Relaxed structures from a DFT study of Mo on Al's site in GaAl3P4 (P-43m)

They can include metastable forms and reference structures, such as a clean host or a free molecule. Learned potentials proposed many of the starting structures, and made any amorphous part.

A periodic cell (Al35Ga12MoP48, charge +2, atomic moments summing to 0.9 μB), relaxed in r2SCAN:
96
Lattice="5.4726 10.9453 5.4726 5.4726 5.4726 -10.9453 -5.4726 10.9453 -5.4726" pbc="T T T"
P 1.334 17.777 -15.046
Al 2.769 16.399 -13.637
P 1.372 15.037 -12.315
P 4.095 23.256 -12.308
Al 2.753 13.682 -10.933
Ga 0.056 16.387 -10.899
Al 2.761 19.12 -10.926
P 4.167 9.577 -9.555
P 1.375 12.305 -9.579
P -1.367 15.045 -9.578
P 4.108 15.057 -9.574
P 1.377 17.797 -9.557
P 4.095 20.531 -9.585
Mo 5.481 8.194 -8.202
Al 2.713 10.967 -8.165
Al 0.007 13.686 -8.193
Al 5.477 13.699 -8.207
Al 2.751 16.417 -8.193
Al 5.472 19.147 -8.211
Al 0.004 19.159 -8.189
Al 2.733 21.885 -8.2
Al 5.472 24.611 -8.209
P 6.792 9.597 -6.857
P 4.142 6.837 -6.839
P 1.355 9.579 -6.843
P -1.39 12.311 -6.838
P 4.101 12.332 -6.847
P 1.371 15.055 -6.837
P 6.843 15.058 -6.84
P 4.1 17.802 -6.836
P 1.369 20.525 -6.837
P 6.852 20.53 -6.834
P 4.099 23.263 -6.843
Ga -0.006 10.957 -5.463
Al -2.709 13.731 -5.492
Al 2.735 13.697 -5.461
Al 8.195 13.681 -5.481
Ga 0.008 16.431 -5.475
Ga 5.464 16.42 -5.482
Ga 10.889 16.384 -5.517
Al 8.184 19.118 -5.493
Al 2.729 19.158 -5.465
Ga 5.464 21.89 -5.474
Al 2.712 8.26 -5.448
Ga 5.422 10.993 -5.429
P 1.377 6.843 -4.119
P -1.378 9.582 -4.108
P 4.106 9.577 -4.091
P 1.375 12.315 -4.107
P 6.85 12.318 -4.097
P -1.354 15.049 -4.101
P 9.574 15.04 -4.102
P 4.11 15.059 -4.103
P 1.372 17.787 -4.097
P 6.828 17.801 -4.101
P 4.101 20.529 -4.104
Al -2.704 16.442 -2.776
Al 8.181 16.404 -2.78
Al 2.751 5.484 -2.741
Al 0.012 8.225 -2.735
Al 2.735 10.958 -2.725
Al 0.023 13.684 -2.736
Al 5.47 13.69 -2.737
Al 2.736 16.416 -2.734
Al -0.01 19.149 -2.748
Al 5.451 19.16 -2.735
Al 2.722 21.885 -2.743
P 1.372 4.106 -1.384
P -1.371 6.841 -1.378
P 4.101 6.847 -1.368
P 1.372 9.586 -1.366
P -1.355 12.326 -1.373
P 4.111 12.32 -1.37
P 1.37 15.053 -1.367
P 6.854 15.062 -1.37
P 4.099 17.791 -1.371
P 1.359 20.518 -1.367
Ga 0.056 5.519 -0.041
Al 2.748 8.225 -0.002
Ga 0.009 10.948 0.011
Ga 5.476 10.949 0
Al 2.742 13.686 -0.006
Al 8.208 13.679 -0.003
Ga 0.006 16.417 -0.002
Ga 5.467 16.421 -0.01
Al 2.731 19.151 -0.001
P 1.376 6.857 1.375
P 4.105 9.588 1.37
P 1.375 12.327 1.364
P 6.844 12.319 1.369
P 4.106 15.057 1.362
P 1.37 17.79 1.367
Al 2.724 10.945 2.725
Al 5.474 13.688 2.715
Al 2.737 16.414 2.725
P 4.099 12.329 4.085

A periodic cell (Al17Ga6MoP24, charge +2, net moment 1 μB), relaxed in HSE06 with forces of up to 0.16 eV/Å left:
48
Lattice="-5.4726 -5.4726 5.4726 -5.4726 5.4726 5.4726 -5.4726 0 -10.9453" pbc="T T T"
P -6.782 1.352 -6.871
Al -8.197 -2.701 -5.488
Al -8.218 2.777 -5.465
Ga -5.402 -0.037 -5.44
P -9.647 -4.112 -4.069
P -12.264 -1.358 -4.089
P -6.831 -1.383 -4.109
P -9.558 1.367 -4.119
Al -8.171 0.017 -2.782
Mo -10.951 -2.723 -2.732
Al -13.716 0.017 -2.698
Al -2.736 -0.007 -2.742
Al -10.94 2.736 -2.743
Al -5.468 2.729 -2.712
P -9.624 -1.357 -1.39
P -4.093 -1.377 -1.376
P -12.327 1.376 -1.366
P -6.847 1.352 -1.369
P -9.568 4.083 -1.374
Al -8.186 -2.782 0.006
Ga -10.993 0.036 0.042
Ga -5.468 -0.018 -0.018
Al -8.198 2.723 0.003
P -6.85 -1.372 1.347
P -9.573 -4.091 1.378
P -12.313 -1.377 1.382
P -9.561 1.357 1.367
P -4.119 1.367 1.366
P -6.848 4.098 1.367
Al -5.473 -2.743 2.705
Al -8.206 -0.021 2.732
Al -2.757 -0.019 2.678
Al -10.921 2.727 2.734
Al -5.496 2.726 2.728
Al -13.657 -0.018 2.784
P -6.842 -4.093 4.084
P -9.563 -1.371 4.116
P -4.098 -1.379 4.085
P -12.296 1.368 4.095
P -6.854 1.357 4.1
P -4.117 4.091 4.099
Ga -5.421 0.033 5.419
Ga -5.539 5.439 5.431
Al -8.228 -2.783 5.456
Ga -10.947 -0.018 5.478
Al -8.218 2.722 5.464
P -9.57 1.351 6.834
P -6.845 4.083 6.838

A periodic cell (Al17Ga6MoP24, charge +1, net moment 2 μB), relaxed in HSE06:
48
Lattice="-5.4726 -5.4726 5.4726 -5.4726 5.4726 5.4726 -5.4726 0 -10.9453" pbc="T T T"
P -6.84 1.361 -6.837
Al -8.201 -2.71 -5.483
Ga -5.436 -0.018 -5.454
Al -8.221 2.762 -5.461
P -9.589 -4.105 -4.102
P -6.838 -1.37 -4.101
P -9.572 1.376 -4.106
Al -8.193 0.018 -2.76
Mo -10.951 -2.728 -2.73
Al -13.697 0.017 -2.714
Al -2.735 -0.006 -2.737
Al -10.947 2.738 -2.737
Al -5.472 2.735 -2.726
P -9.58 -1.36 -1.363
P -4.099 -1.374 -1.37
P -12.322 1.38 -1.366
P -6.845 1.365 -1.37
P -9.574 4.092 -1.371
Al -8.197 -2.762 0.012
Ga -10.975 0.025 0.024
Ga -5.474 -0.011 -0.008
Ga -0.038 -0.018 -0.02
Al -8.206 2.729 0.001
P -9.575 -4.1 1.379
P -12.318 -1.368 1.379
P -6.849 -1.37 1.364
P -9.572 1.367 1.373
P -4.112 1.367 1.366
P -6.846 4.098 1.368
Al -5.477 -2.737 2.724
Al -8.211 -0.01 2.736
Al -2.749 -0.009 2.709
Al -10.939 2.733 2.741
Al -5.481 2.733 2.732
Al -13.675 -0.007 2.764
P -6.844 -4.098 4.095
P -9.572 -1.371 4.107
P -4.105 -1.371 4.097
P -12.309 1.366 4.106
P -6.85 1.367 4.099
P -4.109 4.102 4.101
Ga -5.446 0.025 5.446
Al -8.223 -2.76 5.46
Ga -10.945 -0.009 5.478
Al -8.213 2.729 5.471
P -6.838 -1.361 6.837
P -9.575 1.365 6.843
P -6.847 4.094 6.844

A periodic cell (Al17Ga6MoP24, net moment 1 μB), relaxed in HSE06:
48
Lattice="-5.4726 -5.4726 5.4726 -5.4726 5.4726 5.4726 -5.4726 0 -10.9453" pbc="T T T"
P -6.837 1.359 -6.841
Al -8.212 -2.729 -5.475
Ga -5.479 -0.018 -5.461
Al -8.21 2.742 -5.469
P -9.587 -4.111 -4.101
P -12.307 -1.363 -4.1
P -6.851 -1.382 -4.087
P -9.576 1.375 -4.106
P -4.103 1.365 -4.105
Mo -10.947 -2.735 -2.733
Al -5.477 -2.736 -2.719
Al -8.206 0.012 -2.743
Al -2.737 0.002 -2.737
Al -10.947 2.736 -2.736
P -9.585 -1.362 -1.37
P -4.1 -1.368 -1.365
P -12.32 1.376 -1.366
P -6.842 1.377 -1.373
P -9.578 4.096 -1.366
Al -8.211 -2.745 0.001
Ga -10.944 0.016 0.012
Ga -5.478 -0.001 -0.005
Al -8.214 2.733 0.002
P -12.311 -1.37 1.37
P -6.849 -1.37 1.368
P -9.579 1.38 1.387
P -4.101 1.36 1.365
P -6.846 4.104 1.363
Al -10.94 -2.736 2.733
Al -5.482 -2.737 2.739
Al -13.682 -0.01 2.742
Al -8.21 0 2.737
Al -2.738 -0.011 2.731
Al -5.47 2.737 2.719
P -6.846 -4.106 4.105
P -9.572 -1.372 4.103
P -4.11 -1.372 4.102
P -12.32 1.36 4.108
P -6.84 1.38 4.086
P -4.098 4.091 4.089
Al -8.209 -2.744 5.473
Ga -10.941 -0.001 5.475
Ga -5.476 0.014 5.459
Al -8.206 2.733 5.471
Ga -5.47 5.456 5.461
P -9.579 1.378 6.845
P -6.843 4.096 6.839
Al -8.215 0.011 8.214

A periodic cell (Al17Ga6MoP24, charge +3), relaxed in HSE06:
48
Lattice="-5.4726 -5.4726 5.4726 -5.4726 5.4726 5.4726 -5.4726 0 -10.9453" pbc="T T T"
P -6.785 1.409 -6.874
Al -8.178 -2.666 -5.511
Ga -10.876 0.059 -5.539
Ga -5.367 -0.053 -5.411
Al -8.241 2.808 -5.435
P -9.646 -4.056 -4.065
P -12.272 -1.388 -4.076
P -6.834 -1.37 -4.105
P -9.566 1.373 -4.108
Al -8.163 0.036 -2.786
Mo -10.95 -2.716 -2.729
Al -2.736 -0.016 -2.737
Al -10.945 2.742 -2.738
Al -5.479 2.732 -2.705
P -9.62 -1.383 -1.39
P -4.095 -1.374 -1.373
P -6.844 1.35 -1.358
P -12.327 1.379 -1.366
P -9.569 4.08 -1.37
Al -8.163 -2.791 0.03
Ga -5.469 -0.023 -0.013
Al -8.192 2.721 0.01
Ga -11.017 0.059 0.064
P -9.575 -4.081 1.388
P -12.323 -1.361 1.394
P -6.843 -1.367 1.356
P -9.552 1.353 1.368
P -4.126 1.372 1.375
P -6.85 4.1 1.371
Al -5.469 -2.74 2.705
Al -8.21 -0.032 2.736
Al -2.763 -0.021 2.661
Al -10.915 2.729 2.734
Al -5.506 2.727 2.737
Al -13.656 -0.018 2.812
P -6.846 -4.08 4.085
P -9.576 -1.369 4.115
P -4.099 -1.364 4.084
P -12.294 1.375 4.097
P -6.868 1.352 4.106
P -4.119 4.101 4.103
Al -8.258 -2.792 5.443
Ga -5.58 5.419 5.407
Ga -10.951 -0.021 5.48
Al -8.229 2.72 5.463
P -9.578 1.35 6.831
P -6.849 4.081 6.841
Al -8.258 0.037 8.259

A periodic cell (Al17Ga6MoP24, charge -3, net moment 4 μB), relaxed in HSE06:
48
Lattice="-5.4726 -5.4726 5.4726 -5.4726 5.4726 5.4726 -5.4726 0 -10.9453" pbc="T T T"
P -6.838 -1.364 -9.577
Al -8.207 -0.004 -8.188
P -9.577 -1.39 -6.833
P -6.882 1.3 -6.795
Al -8.228 -2.78 -5.451
Ga -5.514 -0.023 -5.455
Al -8.192 2.695 -5.496
P -9.545 -4.163 -4.145
P -6.873 -1.4 -4.065
P -9.576 1.378 -4.096
P -4.098 1.357 -4.103
Mo -10.954 -2.732 -2.727
Al -5.498 -2.736 -2.713
Al -8.222 0.01 -2.709
Al -2.741 -0.012 -2.735
Al -10.946 2.719 -2.738
P -6.855 -4.115 -1.355
P -4.112 -1.369 -1.359
P -12.314 1.378 -1.377
P -6.824 1.396 -1.366
P -9.58 4.108 -1.372
P -9.529 -1.302 -1.31
Al -8.235 -2.712 -0.011
Ga -16.374 -0.019 -0.018
Ga -10.933 0.014 0.003
Ga -5.487 -0.012 0.009
Al -8.221 2.752 -0.01
P -12.313 -1.388 1.355
P -6.845 -1.373 1.398
P -9.575 1.402 1.4
P -4.094 1.358 1.352
P -6.843 4.103 1.366
Al -10.944 -2.725 2.713
Al -13.687 -0.002 2.71
Al -8.212 0.008 2.741
Al -5.451 2.737 2.713
Al -5.478 -2.729 2.761
P -6.851 -4.119 4.103
P -9.583 -1.373 4.085
P -6.845 1.405 4.074
Al -8.182 -2.713 5.482
Ga -10.943 -0.011 5.467
Ga -5.48 0.015 5.463
Al -8.201 2.75 5.485
P -6.88 -1.303 6.775
P -9.597 1.392 6.839
Al -8.191 0.009 8.177
P -9.547 -1.397 9.534

A periodic cell (Al17Ga6MoP24, charge -2, net moment 5 μB), relaxed in HSE06:
48
Lattice="-5.4726 -5.4726 5.4726 -5.4726 5.4726 5.4726 -5.4726 0 -10.9453" pbc="T T T"
Al -8.232 -0.014 -8.181
P -6.893 1.362 -6.834
Al -8.213 -2.754 -5.474
Ga -5.522 -0.013 -5.488
Al -8.229 2.718 -5.491
P -9.553 -4.095 -4.12
P -12.309 -1.416 -4.072
P -6.853 -1.394 -4.087
P -9.593 1.367 -4.101
P -4.106 1.357 -4.129
Mo -10.964 -2.808 -2.738
Al -5.484 -2.746 -2.728
Al -8.245 -0.025 -2.734
Al -2.747 0.005 -2.748
Al -10.959 2.723 -2.747
P -9.598 -1.417 -1.423
P -4.112 -1.367 -1.369
P -12.318 1.366 -1.388
P -6.855 1.38 -1.395
P -9.585 4.104 -1.386
Ga -10.924 -0.037 -0.051
Al -8.229 -2.717 -0.028
Ga -16.389 -0.005 0.003
Ga -5.498 0.009 -0.009
Al -8.228 2.738 -0.017
P -12.315 -1.391 1.341
P -6.849 4.107 1.349
P -6.859 -1.372 1.374
P -1.387 -1.365 1.368
P -9.595 1.377 1.363
P -4.111 1.353 1.357
Al -10.946 -2.742 2.708
Al -5.495 -2.746 2.744
Al -13.687 -0.014 2.689
Al -8.219 0.022 2.727
Al -5.48 2.728 2.713
P -6.864 -4.116 4.108
P -9.578 -1.374 4.08
P -4.128 -1.394 4.112
P -12.332 1.353 4.097
P -6.842 1.376 4.089
P -4.116 4.085 4.072
Al -8.208 -2.719 5.484
Ga -10.941 0.01 5.457
Ga -5.51 -0.035 5.503
Al -8.21 2.734 5.472
P -9.583 1.377 6.848
Al -8.191 -0.025 8.185

A periodic cell (Al17Ga6MoP24, charge -1, net moment 2 μB), relaxed in HSE06:
48
Lattice="-5.4726 -5.4726 5.4726 -5.4726 5.4726 5.4726 -5.4726 0 -10.9453" pbc="T T T"
P -6.845 -1.358 -9.567
P -9.591 -1.386 -6.823
P -6.912 1.365 -6.824
Al -8.189 -2.738 -5.471
Ga -5.503 0.004 -5.485
Al -8.233 2.736 -5.474
Ga -10.97 -0.021 -5.442
P -9.519 -4.095 -4.112
P -12.335 -1.389 -4.072
P -6.831 -1.38 -4.088
P -9.584 1.373 -4.095
Mo -10.953 -2.784 -2.728
Al -13.683 -0.004 -2.732
Al -8.208 -0.002 -2.742
Al -2.739 0.008 -2.738
Al -10.947 2.732 -2.737
P -9.553 -1.388 -1.403
P -4.104 -1.363 -1.362
P -12.309 1.374 -1.378
P -6.841 1.387 -1.384
P -9.576 4.114 -1.379
Al -8.208 -2.733 -0.014
Ga -16.39 0.011 0.015
Ga -10.918 -0.019 -0.034
Ga -5.488 0.008 -0.004
Al -8.216 2.746 -0.01
P -12.302 -1.381 1.349
P -9.573 -4.106 1.357
P -6.851 -1.367 1.375
P -9.579 1.378 1.366
P -4.114 1.363 1.368
P -6.843 4.112 1.362
Al -10.935 -2.731 2.721
Al -13.66 -0.008 2.716
Al -8.209 0.018 2.736
Al -10.939 2.733 2.745
Al -5.482 2.734 2.729
Al -5.486 -2.734 2.751
Al -2.764 -0.009 2.754
P -6.851 -4.107 4.113
P -9.567 -1.367 4.097
P -12.309 1.362 4.104
P -6.84 1.377 4.107
P -4.119 4.096 4.089
Al -8.211 -2.733 5.488
Ga -10.932 0.008 5.473
Al -8.203 2.745 5.484
P -9.578 1.384 6.856

A periodic cell (Al17Ga6MoP24, charge -1), relaxed in HSE06:
48
Lattice="-5.4726 -5.4726 5.4726 -5.4726 5.4726 5.4726 -5.4726 0 -10.9453" pbc="T T T"
Al -8.2 -0.006 -8.189
P -6.839 1.373 -6.842
Al -8.213 -2.748 -5.476
Ga -5.497 -0.011 -5.478
Al -8.208 2.723 -5.47
P -9.583 -4.098 -4.1
P -12.306 -1.376 -4.09
P -6.852 -1.378 -4.089
P -9.585 1.372 -4.1
P -4.104 1.359 -4.108
Mo -10.947 -2.743 -2.735
Al -5.484 -2.736 -2.724
Al -8.218 0.005 -2.727
Al -2.736 0.006 -2.736
Al -10.947 2.736 -2.737
P -6.856 -4.11 -1.367
P -9.587 -1.377 -1.382
P -4.106 -1.367 -1.367
P -12.309 1.373 -1.373
P -6.83 1.377 -1.375
P -9.574 4.093 -1.365
Al -8.224 -2.726 -0.004
Ga -16.396 -0.01 0.005
Ga -10.926 0 -0.007
Ga -5.475 0.003 0.007
Al -8.206 2.735 -0.003
P -12.309 -1.369 1.366
P -6.849 -1.373 1.375
P -9.578 1.386 1.382
P -4.093 1.363 1.367
P -6.84 4.106 1.367
Al -10.939 -2.734 2.721
Al -5.481 -2.733 2.75
Al -13.694 -0.007 2.718
Al -8.211 0.007 2.736
Al -5.465 2.736 2.724
P -6.843 -4.111 4.108
P -9.572 -1.374 4.096
P -4.113 -1.368 4.108
P -6.845 1.385 4.09
P -4.098 4.093 4.09
Al -8.196 -2.726 5.477
Ga -10.945 0.003 5.463
Ga -5.495 0.001 5.477
Al -8.215 2.735 5.477
P -9.591 1.376 6.848
P -6.847 4.094 6.839
Al -8.202 0.004 8.199

A periodic cell (Al17Ga6MoP24, charge +2, net moment 1 μB), relaxed in DD-RSH-CAM with forces of up to 0.16 eV/Å left:
48
Lattice="-5.4726 -5.4726 5.4726 -5.4726 5.4726 5.4726 -5.4726 0 -10.9453" pbc="T T T"
P -6.787 1.352 -6.881
Al -8.199 -2.703 -5.489
Al -8.216 2.775 -5.465
Ga -5.404 -0.034 -5.441
P -9.641 -4.112 -4.059
P -12.272 -1.359 -4.08
P -6.835 -1.387 -4.108
P -9.557 1.37 -4.118
Al -8.169 0.019 -2.785
Mo -10.951 -2.721 -2.731
Al -13.718 0.02 -2.696
Al -2.736 -0.007 -2.742
Al -10.94 2.736 -2.743
Al -5.468 2.729 -2.712
P -9.616 -1.358 -1.399
P -4.091 -1.38 -1.379
P -12.328 1.378 -1.368
P -6.849 1.356 -1.372
P -9.566 4.081 -1.376
Al -8.188 -2.782 0.007
Ga -10.992 0.033 0.041
Ga -5.468 -0.017 -0.018
Al -8.198 2.723 0.003
P -6.853 -1.373 1.348
P -9.571 -4.089 1.383
P -12.316 -1.38 1.386
P -9.558 1.358 1.369
P -4.116 1.372 1.368
P -6.85 4.095 1.37
Al -5.474 -2.743 2.704
Al -8.206 -0.021 2.732
Al -2.759 -0.021 2.675
Al -10.921 2.727 2.732
Al -5.496 2.726 2.73
Al -13.656 -0.02 2.786
P -6.844 -4.091 4.08
P -9.56 -1.373 4.114
P -4.096 -1.383 4.081
P -12.299 1.373 4.093
P -6.857 1.358 4.099
P -4.114 4.087 4.098
Ga -5.423 0.029 5.42
Ga -5.537 5.442 5.432
Al -8.226 -2.782 5.455
Ga -10.947 -0.017 5.478
Al -8.218 2.723 5.464
P -9.568 1.355 6.837
P -6.846 4.08 6.84

A periodic cell (Al17Ga6MoP24, charge +1, net moment 2 μB), relaxed in DD-RSH-CAM:
48
Lattice="-5.4726 -5.4726 5.4726 -5.4726 5.4726 5.4726 -5.4726 0 -10.9453" pbc="T T T"
P -6.847 1.364 -6.839
Al -8.201 -2.709 -5.483
Ga -5.436 -0.017 -5.455
Al -8.221 2.763 -5.46
P -9.583 -4.102 -4.1
P -6.84 -1.373 -4.099
P -9.57 1.379 -4.103
Al -8.192 0.019 -2.761
Mo -10.951 -2.727 -2.73
Al -13.698 0.019 -2.713
Al -2.735 -0.006 -2.737
Al -10.947 2.738 -2.737
Al -5.472 2.736 -2.726
P -9.573 -1.362 -1.365
P -4.096 -1.377 -1.373
P -12.324 1.383 -1.369
P -6.847 1.367 -1.372
P -9.571 4.089 -1.373
Al -8.196 -2.763 0.013
Ga -10.974 0.023 0.023
Ga -5.474 -0.011 -0.008
Ga -0.038 -0.017 -0.019
Al -8.206 2.728 0.001
P -9.572 -4.098 1.382
P -12.32 -1.371 1.381
P -6.852 -1.373 1.367
P -9.569 1.369 1.375
P -4.11 1.369 1.369
P -6.848 4.095 1.371
Al -5.477 -2.737 2.724
Al -8.211 -0.009 2.736
Al -2.75 -0.01 2.708
Al -10.939 2.733 2.741
Al -5.481 2.733 2.732
Al -13.674 -0.007 2.764
P -6.847 -4.096 4.092
P -9.57 -1.373 4.104
P -4.103 -1.374 4.094
P -12.311 1.369 4.103
P -6.852 1.369 4.097
P -4.107 4.1 4.099
Ga -5.447 0.023 5.447
Al -8.224 -2.761 5.46
Ga -10.945 -0.009 5.478
Al -8.213 2.729 5.471
P -6.845 -1.363 6.839
P -9.572 1.368 6.845
P -6.85 4.091 6.846

A periodic cell (Al17Ga6MoP24, net moment 1 μB), relaxed in DD-RSH-CAM:
48
Lattice="-5.4726 -5.4726 5.4726 -5.4726 5.4726 5.4726 -5.4726 0 -10.9453" pbc="T T T"
P -6.841 1.361 -6.843
Al -8.211 -2.73 -5.476
Ga -5.48 -0.018 -5.461
Al -8.21 2.741 -5.469
P -9.583 -4.109 -4.099
P -12.312 -1.365 -4.099
P -6.853 -1.385 -4.085
P -9.574 1.377 -4.103
Mo -10.947 -2.734 -2.733
Al -5.477 -2.736 -2.719
Al -8.205 0.013 -2.743
Al -2.736 0.002 -2.737
Al -10.947 2.736 -2.736
P -6.85 -4.11 -1.367
P -9.58 -1.364 -1.372
P -4.097 -1.371 -1.367
P -12.322 1.377 -1.369
P -6.845 1.38 -1.375
P -9.575 4.094 -1.369
Al -8.211 -2.745 0.002
Ga -10.943 0.015 0.011
Ga -5.479 -0.002 -0.005
Al -8.214 2.733 0.002
P -9.573 -4.105 1.37
P -12.313 -1.373 1.372
P -6.851 -1.372 1.371
P -9.576 1.383 1.39
P -4.098 1.363 1.367
P -6.849 4.101 1.366
Al -10.94 -2.736 2.732
Al -5.482 -2.736 2.739
Al -13.682 -0.01 2.742
Al -8.21 0 2.737
Al -2.739 -0.011 2.731
Al -5.47 2.737 2.719
P -6.848 -4.104 4.103
P -9.57 -1.374 4.1
P -4.108 -1.375 4.101
P -6.843 1.383 4.083
P -4.096 4.088 4.087
Al -8.21 -2.743 5.472
Ga -10.941 -0.001 5.475
Ga -5.476 0.014 5.459
Al -8.206 2.733 5.471
Ga -5.469 5.457 5.461
P -9.576 1.381 6.847
P -6.846 4.094 6.842
Al -8.216 0.011 8.213

A periodic cell (Al17Ga6MoP24, charge -1), relaxed in DD-RSH-CAM:
48
Lattice="-5.4726 -5.4726 5.4726 -5.4726 5.4726 5.4726 -5.4726 0 -10.9453" pbc="T T T"
Al -8.215 -0.017 -8.196
P -6.858 1.365 -6.855
Al -8.219 -2.76 -5.483
Ga -5.514 -0.016 -5.483
Al -8.22 2.711 -5.481
Ga -10.926 5.458 -5.48
P -9.585 -4.103 -4.106
P -6.866 -1.392 -4.091
P -9.591 1.365 -4.105
P -4.107 1.353 -4.115
Al -5.477 2.73 -2.764
Mo -10.957 -2.752 -2.742
Al -5.496 -2.745 -2.728
Al -8.227 -0.002 -2.734
Al -2.745 -0.004 -2.745
Al -10.956 2.725 -2.745
P -6.868 -4.119 -1.375
P -9.587 -1.389 -1.394
P -4.111 -1.379 -1.374
P -12.323 1.365 -1.387
P -6.846 1.377 -1.387
P -9.586 4.092 -1.38
Al -8.231 -2.733 -0.012
Ga -10.934 -0.011 -0.02
Ga -5.489 -0.006 -0.005
Al -8.226 2.727 -0.014
P -12.323 -1.383 1.352
P -6.86 -1.384 1.372
P -9.59 1.379 1.378
P -4.098 1.353 1.356
P -6.855 4.092 1.356
Al -5.492 -2.744 2.743
Al -13.699 -0.015 2.706
Al -8.22 0 2.727
Al -5.47 2.727 2.709
P -6.859 -4.116 4.1
P -9.582 -1.385 4.08
P -4.12 -1.386 4.101
P -6.851 1.381 4.076
P -4.102 4.08 4.075
Al -8.209 -2.73 5.467
Ga -10.952 -0.006 5.457
Ga -5.504 -0.01 5.47
Al -8.214 2.729 5.47
P -6.848 -1.389 6.848
P -9.593 1.376 6.841
P -6.853 4.092 6.837
Al -8.212 -0.006 8.186

A periodic cell (Al17Ga6MoP24, charge +3), relaxed in DD-RSH-CAM:
48
Lattice="-5.4726 -5.4726 5.4726 -5.4726 5.4726 5.4726 -5.4726 0 -10.9453" pbc="T T T"
P -6.788 1.415 -6.88
Al -8.178 -2.666 -5.512
Ga -10.876 0.056 -5.537
Ga -5.367 -0.05 -5.413
Al -8.241 2.808 -5.435
P -9.643 -4.049 -4.058
P -12.276 -1.394 -4.071
P -6.837 -1.372 -4.103
P -9.563 1.376 -4.105
Al -8.163 0.037 -2.787
Mo -10.95 -2.715 -2.729
Al -2.736 -0.015 -2.737
Al -10.945 2.743 -2.738
Al -5.479 2.732 -2.704
P -9.617 -1.389 -1.396
P -4.091 -1.378 -1.377
P -12.33 1.382 -1.369
P -6.847 1.353 -1.36
P -9.566 4.077 -1.373
Ga -0.107 -0.051 -0.063
Al -8.163 -2.792 0.03
Ga -5.468 -0.023 -0.014
Al -8.192 2.721 0.01
Ga -11.016 0.057 0.062
P -9.571 -4.078 1.392
P -12.326 -1.365 1.397
P -6.846 -1.37 1.359
P -9.548 1.355 1.37
P -4.123 1.376 1.379
P -6.853 4.096 1.374
Al -5.469 -2.741 2.704
Al -8.21 -0.032 2.736
Al -2.763 -0.021 2.661
Al -10.915 2.729 2.732
Al -5.506 2.727 2.739
Al -13.656 -0.018 2.812
P -6.849 -4.077 4.082
P -9.573 -1.372 4.112
P -4.096 -1.368 4.081
P -12.296 1.379 4.094
P -6.872 1.354 4.103
P -4.115 4.099 4.101
Al -8.258 -2.792 5.442
Ga -10.952 -0.021 5.481
Al -8.228 2.72 5.463
P -9.574 1.353 6.833
P -6.852 4.077 6.844
Al -8.258 0.037 8.259

A periodic cell (Al17Ga6MoP24, charge -3, net moment 4 μB), relaxed in DD-RSH-CAM:
48
Lattice="-5.4726 -5.4726 5.4726 -5.4726 5.4726 5.4726 -5.4726 0 -10.9453" pbc="T T T"
P -6.839 -1.363 -9.575
Al -8.215 -0.007 -8.19
P -9.575 -1.396 -6.83
P -6.897 1.295 -6.793
Al -8.22 -2.786 -5.456
Ga -5.512 -0.019 -5.455
Al -8.201 2.69 -5.491
P -9.53 -4.167 -4.145
P -6.874 -1.4 -4.068
P -9.577 1.372 -4.089
P -4.093 1.36 -4.1
Mo -10.955 -2.733 -2.727
Al -5.499 -2.735 -2.715
Al -8.212 0.014 -2.705
Al -2.741 -0.016 -2.735
Al -10.947 2.718 -2.738
P -6.856 -4.11 -1.356
P -4.11 -1.373 -1.363
P -12.313 1.373 -1.383
P -6.822 1.403 -1.365
P -9.579 4.108 -1.375
P -9.515 -1.301 -1.308
Al -8.227 -2.709 -0.004
Ga -16.375 -0.015 -0.018
Ga -10.931 0.011 0.004
Ga -5.486 -0.015 0.009
Al -8.222 2.755 -0.01
P -12.316 -1.394 1.353
P -6.844 -1.374 1.405
P -9.573 1.403 1.4
P -4.093 1.362 1.352
P -6.845 4.099 1.37
Al -10.943 -2.724 2.71
Al -13.679 -0.005 2.711
Al -8.212 0.008 2.741
Al -5.45 2.738 2.715
Al -5.479 -2.729 2.764
P -6.856 -4.116 4.1
P -9.584 -1.373 4.079
P -6.847 1.407 4.074
Al -8.19 -2.71 5.476
Ga -10.943 -0.014 5.467
Ga -5.482 0.014 5.463
Al -8.2 2.753 5.484
P -6.894 -1.301 6.772
P -9.599 1.399 6.837
Al -8.2 0.014 8.173
P -9.545 -1.396 9.536

A periodic cell (Al17Ga6MoP24, charge -2, net moment 1 μB), relaxed in DD-RSH-CAM:
48
Lattice="-5.4726 -5.4726 5.4726 -5.4726 5.4726 5.4726 -5.4726 0 -10.9453" pbc="T T T"
Al -8.233 -0.014 -8.181
P -6.894 1.365 -6.84
Al -8.213 -2.755 -5.473
Ga -5.523 -0.013 -5.49
Al -8.229 2.718 -5.492
P -9.552 -4.092 -4.114
P -12.316 -1.418 -4.072
P -6.855 -1.397 -4.085
P -9.589 1.369 -4.099
P -4.104 1.36 -4.127
Mo -10.964 -2.802 -2.738
Al -5.483 -2.746 -2.728
Al -8.242 -0.025 -2.733
Al -2.747 0.006 -2.748
Al -10.959 2.723 -2.747
P -9.591 -1.419 -1.422
P -4.109 -1.369 -1.371
P -12.322 1.368 -1.391
P -6.859 1.383 -1.397
P -9.583 4.102 -1.388
Ga -10.925 -0.038 -0.052
Al -8.224 -2.718 -0.025
Ga -16.388 -0.004 0.005
Ga -5.498 0.01 -0.01
Al -8.228 2.738 -0.016
P -12.318 -1.395 1.343
P -6.86 -1.373 1.377
P -1.39 -1.366 1.37
P -9.595 1.378 1.364
P -4.109 1.355 1.36
P -6.852 4.105 1.352
Al -10.946 -2.742 2.709
Al -5.495 -2.747 2.744
Al -13.686 -0.015 2.689
Al -8.219 0.024 2.726
Al -5.481 2.727 2.713
P -6.866 -4.114 4.107
P -9.577 -1.374 4.076
P -4.125 -1.398 4.111
P -12.334 1.355 4.093
P -6.841 1.377 4.088
P -4.114 4.083 4.071
Al -8.212 -2.72 5.481
Ga -10.941 0.011 5.457
Ga -5.509 -0.036 5.505
Al -8.209 2.734 5.471
P -9.581 1.38 6.849
Al -8.193 -0.024 8.184
